Simulation summary

When an O atom (bonded to 2 In and 1 Ga; 3.08 Å from the defect) at an O vacancy (charge 0; the missing O was bonded to 2 In, 1 Ga and 1 Zn; nearest metals Ga at 1.6 Å, In at 1.9 Å, Zn at 2.0 Å, In at 2.3 Å and In at 3.6 Å) in amorphous InGaZnO4 cooled from the melt at 270 K/ps is calculated with HSE06 on r2SCAN geometries (remark: such values missed their lab check; a learned potential made the glass), the ¹⁷O QCC (C_Q) is 4.04 MHz.